amorphous SiO₂ with 4.1 OH/nm², reaction O-H* + Hf(NMe2)4 → O-Hf(NMe2)3* + HNMe2 (Hf(NMe2)4 = tetrakis(dimethylamido)hafnium) at a full inhibitor layer of (dimethylamino)dimethyl(octyl)silane (bound by SiMe2(nOct)(NMe2) + H* → SiC10H23* + C2H7N; 2.8 per nm²), 1.45 nm² supercell, gas pressure 10 Pa / transition-state theory on optB88-vdW//r2SCAN+rVV10 (remark: not checked against measurements; a higher saddle may lie on the way; an unconfirmed saddle; one patch of a glass that a learned potential made; the separated products may be too high; the slab has a lower form; with estimated vibrations) / log10 of the net rate per site in s⁻¹, ignoring competing reactions (150 °C): -24.2 / log10 of the net rate per site in s⁻¹, ignoring competing reactions (250 °C): -20.6 / log10 of the net rate per site in s⁻¹, ignoring competing reactions (350 °C): -18.1
clean TiN(100), reaction Ru(acac)2(CO)2 → Ru(acac)(CO)2* + acac* (Ru(acac)2(CO)2 = bis(acetylacetonato)dicarbonylruthenium), 1.78 nm² supercell, gas pressure 10 Pa / transition-state theory on optB88-vdW//r2SCAN+rVV10 (remark: r2SCAN+rVV10 missed its lab check on sticking probabilities; from a constrained structure, not a true saddle; the adsorbed molecule has a nearly broken bond; with estimated vibrations) / log10 of the net rate per site in s⁻¹, ignoring competing reactions (150 °C): -29.5 / log10 of the net rate per site in s⁻¹, ignoring competing reactions (250 °C): -21.8 / log10 of the net rate per site in s⁻¹, ignoring competing reactions (350 °C): -16.6 / log10 of the net rate per site in s⁻¹, ignoring competing reactions (450 °C): -12.8
O-precovered Ru(0001) (θ = 0.25 ML, hcp hollows, 2×2 structure), reaction Ru(EtCp)2 → C14H17Ru* + H* (by C-H scission, with the H going to the surface's O; Ru(EtCp)2 = bis(ethylcyclopentadienyl)ruthenium) at a full inhibitor layer of butanethiol (bound by BuSH → C4H9S* + ½ H2; 5.7 per nm²), less one molecule per cell,, 1.76 nm² supercell, gas pressure 10 Pa / transition-state theory on rev-vdW-DF2//r2SCAN+rVV10 (remark: not checked against measurements; from a constrained structure, not a true saddle; the final products' energy is unknown; the inhibitors move aside, over an unknown barrier; the reference layer relaxed to a lower form; with estimated vibrations) / log10 of the net rate per site in s⁻¹, ignoring competing reactions (150 °C): -38.8 / log10 of the net rate per site in s⁻¹, ignoring competing reactions (250 °C): -31.6 / log10 of the net rate per site in s⁻¹, ignoring competing reactions (350 °C): -26.6
clean (111) surface of copper, reaction [C6H5N]H* + HfCp(OMe)3 → [C6H5N]Hf(C5H5)(OMe)2* + MeOH (HfCp(OMe)3 = (cyclopentadienyl)trimethoxohafnium) at a full inhibitor layer of aniline (bound by aniline → C6H6N* + ½ H2; 5.4 per nm²), less one molecule per cell,, 1.48 nm² supercell, gas pressure 10 Pa / transition-state theory on rev-vdW-DF2//r2SCAN+rVV10 (remark: not checked against measurements; with estimated vibrations) / log10 of the net rate per site in s⁻¹, ignoring competing reactions (150 °C): -32.1 / log10 of the net rate per site in s⁻¹, ignoring competing reactions (250 °C): -26.5 / log10 of the net rate per site in s⁻¹, ignoring competing reactions (350 °C): -22.8
amorphous HfO₂ with 6.7 OH/nm², reaction O-H* + HfCl4 → O-HfCl3* + HCl at a full inhibitor layer of CF3C2H4SH (bound by CF3C2H4SH + OH* → C3H4SF3* + H2O; 3.3 per nm²), 1.19 nm² supercell, gas pressure 10 Pa / transition-state theory on r2SCAN+rVV10 (remark: not checked against measurements; an unconfirmed saddle; one patch of a glass that a learned potential made; the separated products may be too high; with estimated vibrations) / log10 of the net rate per site in s⁻¹, ignoring competing reactions (150 °C): 4.2 / log10 of the net rate per site in s⁻¹, ignoring competing reactions (250 °C): 4.1 / log10 of the net rate per site in s⁻¹, ignoring competing reactions (350 °C): 4.0
clean (110) surface of tungsten, reaction C6H5S* + H2 → PhSH + H* at a full inhibitor layer of benzenethiol (bound by PhSH → C6H5S* + ½ H2; 2.0 per nm²), 1.48 nm² supercell, gas pressure 10 Pa / transition-state theory on optB88-vdW//r2SCAN+rVV10 (remark: r2SCAN+rVV10 missed its lab check on layers' densities and losses; a lower path may exist; the loss may only thin the layer; the products lie above the transition state) / log10 of the net rate per site in s⁻¹, ignoring competing reactions (150 °C): -32.6 / log10 of the net rate per site in s⁻¹, ignoring competing reactions (250 °C): -23.6 / log10 of the net rate per site in s⁻¹, ignoring competing reactions (350 °C): -18.3 / log10 of the net rate per site in s⁻¹, ignoring competing reactions (450 °C): -14.5
amorphous Si₃N₄ surface with 4.3 NH₂ nm⁻² and 4.3 NH nm⁻², reaction N-H* + HfCp(NMe2)3 → N-Hf(C5H5)(NMe2)2* + HNMe2 (HfCp(NMe2)3 = (cyclopentadienyl)tris(dimethylamido)hafnium) at a full inhibitor layer of octylphosphonic acid (bound by OctPO3H2 + NH2* → PC8H18O3* + NH3; 4.3 per nm²), less one molecule per cell,, 1.16 nm² supercell, gas pressure 10 Pa / transition-state theory on optB88-vdW//r2SCAN+rVV10 (remark: not checked against measurements; from a constrained structure, not a true saddle; its edge-sharing tetrahedra may be unusually reactive; one patch of a glass that a learned potential made; the final products' energy is unknown; the reference layer relaxed to a lower form; the slab has a lower form; with estimated vibrations) / log10 of the net rate per site in s⁻¹, ignoring competing reactions (150 °C): -72.0 / log10 of the net rate per site in s⁻¹, ignoring competing reactions (250 °C): -59.1 / log10 of the net rate per site in s⁻¹, ignoring competing reactions (350 °C): -50.3
clean (111) surface of rhodium, reaction [C5H14NSi]* + Hf(NMe2)4 → NMe2* + [C5H14NSi]Hf(NMe2)3* (Hf(NMe2)4 = tetrakis(dimethylamido)hafnium) at a full inhibitor layer of (dimethylamino)trimethylsilane (bound by SiMe3(NMe2) → SiC5H14N* + ½ H2; 2.0 per nm²), 0.99 nm² supercell, gas pressure 10 Pa / transition-state theory on optB88-vdW//r2SCAN+rVV10 (remark: not checked against measurements; from a constrained structure, not a true saddle; its electronic state is in doubt; r2SCAN+rVV10's magnetism here may be an artefact; the final products' energy is unknown; with estimated vibrations) / log10 of the net rate per site in s⁻¹, ignoring competing reactions (150 °C): -39.7 / log10 of the net rate per site in s⁻¹, ignoring competing reactions (250 °C): -33.4 / log10 of the net rate per site in s⁻¹, ignoring competing reactions (350 °C): -29.1